DFT results

pristine Ru(0001), reaction RuO4 → RuO3* + O* at a full inhibitor layer of butyl(dimethylamino)dimethylsilane (bound by SiMe2(nBu)(NMe2) → SiC8H20N* + ½ H2; 1.9 per nm²), 1.57 nm² cell, gas at 10 Pa
functional: transition-state theory on rev-vdW-DF2//r2SCAN+rVV10
remark: not checked against measurements; an unconfirmed saddle; the inhibitors move aside, over an unknown barrier; with estimated vibrations
log10 of the net rate per site in s⁻¹, ignoring competing reactions (150 °C): 4.3
log10 of the net rate per site in s⁻¹, ignoring competing reactions (250 °C): 4.3
log10 of the net rate per site in s⁻¹, ignoring competing reactions (350 °C): 4.2

amorphous HfO2 with 6.7 OH per 100 Å² of surface, reaction O-H* + Ru(cymene)(chd) → O-Ru(chd)(cymene·H)* (Ru(cymene)(chd) = (1,3-cyclohexadiene)(p-cymene)ruthenium), 1.19 nm² cell, gas at 10 Pa
functional: transition-state theory on HSE06-D3(BJ)//r2SCAN+rVV10
remark: r2SCAN+rVV10 missed its lab check on sticking probabilities; a lower path may exist; one patch of a glass that a learned potential made; the product can fall back, so it assumes a further step that takes 1 s; with estimated vibrations
log10 of the net rate per site in s⁻¹, ignoring competing reactions (150 °C): -20.7
log10 of the net rate per site in s⁻¹, ignoring competing reactions (250 °C): -17.0
log10 of the net rate per site in s⁻¹, ignoring competing reactions (350 °C): -15.6
log10 of the net rate per site in s⁻¹, ignoring competing reactions (450 °C): -15.7

Si(100)-(2×1), with one H on each dimer atom, reaction Si-H* + HfCl4 → Si-Cl* + HfHCl3 at a full inhibitor layer of butylphosphonic acid (bound by BuPO3H2 + H* → PC4H10O3* + H2; 5.1 per nm²), less one molecule per cell,, 1.18 nm² cell, gas at 10 Pa
functional: transition-state theory on HSE06-D3(BJ)//r2SCAN+rVV10
remark: not checked against measurements; with estimated vibrations
log10 of the net rate per site in s⁻¹, ignoring competing reactions (150 °C): -9.0
log10 of the net rate per site in s⁻¹, ignoring competing reactions (250 °C): -6.7
log10 of the net rate per site in s⁻¹, ignoring competing reactions (350 °C): -5.6

a-SiO2 with 4.1 F/nm², reaction SiMe3(NMe2) → SiMe3* + NMe2* (opening one of the surface's Si-O bonds; SiMe3(NMe2) = (dimethylamino)trimethylsilane), 1.45 nm² cell, gas at 10 Pa
functional: transition-state theory on rev-vdW-DF2//r2SCAN+rVV10
remark: this method missed its lab check on sticking probabilities; an unconfirmed saddle; one patch of a glass that a learned potential made; the slab has a lower form; with estimated vibrations
log10 of the net rate per site in s⁻¹, ignoring competing reactions (150 °C): -10.2
log10 of the net rate per site in s⁻¹, ignoring competing reactions (250 °C): -8.9
log10 of the net rate per site in s⁻¹, ignoring competing reactions (350 °C): -8.0
log10 of the net rate per site in s⁻¹, ignoring competing reactions (450 °C): -8.0

bare W(110), reaction HfCp(NMe2)3 → C11H22HfN3* + H* (by C-H scission; HfCp(NMe2)3 = (cyclopentadienyl)tris(dimethylamido)hafnium) at a full inhibitor layer of C6H6 (bound by C6H6 → C6H5* + ½ H2; 2.7 per nm²), less one molecule per cell,, 1.48 nm² cell, gas at 10 Pa
functional: transition-state theory on optB88-vdW//r2SCAN+rVV10
remark: not checked against measurements; assumes that the H is carried off; with estimated vibrations
log10 of the net rate per site in s⁻¹, ignoring competing reactions (150 °C): 0.3
log10 of the net rate per site in s⁻¹, ignoring competing reactions (250 °C): 0.0
log10 of the net rate per site in s⁻¹, ignoring competing reactions (350 °C): -1.1

amorphous Si3N4 with 4.3 NH2 and 4.3 NH per nm², reaction N-H* + MoO2(acac)2 → N-MoO2(acac)* + Hacac (MoO2(acac)2 = bis(acetylacetonato)dioxomolybdenum) at a full inhibitor layer of acetic acid (bound by AcOH + NH2* → C2H3O2* + NH3; 4.3 per nm²), less one molecule per cell,, 1.16 nm² cell, gas at 10 Pa
functional: transition-state theory on rev-vdW-DF2//r2SCAN+rVV10
remark: not checked against measurements; crowded by its periodic images; its edge-sharing tetrahedra may be unusually reactive; one patch of a glass that a learned potential made; the slab has a lower form; with estimated vibrations
log10 of the net rate per site in s⁻¹, ignoring competing reactions (150 °C): -11.4
log10 of the net rate per site in s⁻¹, ignoring competing reactions (250 °C): -10.0
log10 of the net rate per site in s⁻¹, ignoring competing reactions (350 °C): -9.0

pristine Cu(111), reaction HfI4 → HfI4* (between the inhibitors) at a full inhibitor layer of acetylacetone (enol) (bound by Hacac → C5H7O2* + ½ H2; 2.7 per nm²), 1.48 nm² cell, gas at 10 Pa
functional: transition-state theory on optB88-vdW//r2SCAN+rVV10
remark: not checked against measurements; from a constrained structure, not a true saddle; the inhibitors move aside, over an unknown barrier; the top may be a constrained point on the way into the layer; with estimated vibrations
log10 of the net rate per site in s⁻¹, ignoring competing reactions (150 °C): 0.5
log10 of the net rate per site in s⁻¹, ignoring competing reactions (250 °C): 0.0
log10 of the net rate per site in s⁻¹, ignoring competing reactions (350 °C): -0.3

clean TiN(100), reaction benzotriazole → C6H4N3* + H* (by N-H scission, with the H going to the surface's N), 1.16 nm² cell, gas at 10 Pa
functional: transition-state theory on optB88-vdW//r2SCAN+rVV10
remark: r2SCAN+rVV10 missed its lab check on sticking probabilities; the product can fall back, so it assumes a further step that takes 1 s; with estimated vibrations
log10 of the net rate per site in s⁻¹, ignoring competing reactions (150 °C): 0.4
log10 of the net rate per site in s⁻¹, ignoring competing reactions (250 °C): 0.2
log10 of the net rate per site in s⁻¹, ignoring competing reactions (350 °C): -1.7
log10 of the net rate per site in s⁻¹, ignoring competing reactions (450 °C): -3.3

amorphous Al2O3 with 7.2 OH per 100 Å² of surface, reaction OH* + aniline → NHPh* + H2O, 1.11 nm² cell, gas at 10 Pa
functional: transition-state theory on r2SCAN+rVV10
remark: this method missed its lab check on sticking probabilities; one patch of a glass that a learned potential made; the slab has a lower form
log10 of the net rate per site in s⁻¹, ignoring competing reactions (150 °C): -4.6
log10 of the net rate per site in s⁻¹, ignoring competing reactions (250 °C): -2.4
log10 of the net rate per site in s⁻¹, ignoring competing reactions (350 °C): -2.2
log10 of the net rate per site in s⁻¹, ignoring competing reactions (450 °C): -2.0

amorphous MoO3 with an OH density of 4.1 nm⁻², as a model of native Mo oxide, reaction [C2H5O]* + Hf(NMe2)4 → NMe2* + [C2H5O]Hf(NMe2)3 (Hf(NMe2)4 = tetrakis(dimethylamido)hafnium) at a full inhibitor layer of ethanol (bound by EtOH + OH* → C2H5O* + H2O; 3.4 per nm²), less one molecule per cell,, 1.46 nm² cell, gas at 10 Pa
functional: transition-state theory on HSE06-D3(BJ)//r2SCAN+rVV10
remark: not checked against measurements; a higher saddle may lie on the way; a structure isn't fully relaxed; from a constrained structure, not a true saddle; its electronic state is in doubt; one patch of a glass that a learned potential made; with estimated vibrations
log10 of the net rate per site in s⁻¹, ignoring competing reactions (150 °C): 3.5
log10 of the net rate per site in s⁻¹, ignoring competing reactions (250 °C): 4.1
log10 of the net rate per site in s⁻¹, ignoring competing reactions (350 °C): 4.0

pristine Mo(110), reaction Mo(NtBu)2(NMe2)2 → Mo(NtBu)(NMe2)2* + NtBu* (Mo(NtBu)2(NMe2)2 = bis(tert-butylimido)bis(dimethylamido)molybdenum) at a full inhibitor layer of acetic acid (bound by AcOH → C2H3O* + O* + ½ H2; 3.9 per nm²), 1.54 nm² cell, gas at 10 Pa
functional: transition-state theory on optB88-vdW//r2SCAN+rVV10
remark: not checked against measurements; an unconfirmed saddle; the inhibitors move aside, over an unknown barrier; the product can fall back, so it assumes a further step that takes 1 s; with estimated vibrations
log10 of the net rate per site in s⁻¹, ignoring competing reactions (150 °C): -11.2
log10 of the net rate per site in s⁻¹, ignoring competing reactions (250 °C): -10.4
log10 of the net rate per site in s⁻¹, ignoring competing reactions (350 °C): -11.4

AlN(0001) fully covered by NH2 and NH3 in a 3:1 ratio, one per top Al site, reaction Hacac → C5H7O2* + H* (Hacac = acetylacetone (enol)), 1.00 nm² cell, gas at 10 Pa
functional: transition-state theory on HSE06-D3(BJ)//r2SCAN+rVV10
remark: r2SCAN+rVV10 missed its lab check on sticking probabilities; from a constrained structure, not a true saddle; the polar slab has an unscreened field; the product can fall back, so it assumes a further step that takes 1 s; with estimated vibrations
log10 of the net rate per site in s⁻¹, ignoring competing reactions (150 °C): -7.2
log10 of the net rate per site in s⁻¹, ignoring competing reactions (250 °C): -8.3
log10 of the net rate per site in s⁻¹, ignoring competing reactions (350 °C): -9.0
log10 of the net rate per site in s⁻¹, ignoring competing reactions (450 °C): -9.5